Simulation summary

formula; symmetry; functional; ratio of the heavier carrier's mean mass to the lighter one's
barium tellurite; No. 40; r2SCAN; 1.20
Zn3WN4; No. 215; derived from a calculation of effective masses (r2SCAN on LDA's structure, without spin-orbit coupling); 1.24